{"compound": "cubic Sn3Pb", "space_group": "Pm-3m, no. 221", "method": "LAK", "energy of mixing from Pb and Sn in the Fm-3m structure [meV/atom]": -4.821}